Compound; Theory; Remark; Forward energy barrier measured from the nearest reactant-side minimum along the reaction path [eV]; Reverse activation energy relative to the adjacent product-side local minimum [eV]
reaction CH2C(CH2)NH* → CH2C(CH2)N* + H* on η2-CuAl(001); non-spin-polarized r2SCAN+rVV10//rev-vdW-DF2; "the same calculation in rev-vdW-DF2 missed its lab check; these minima needn't be the lowest"; 1.822; 0.839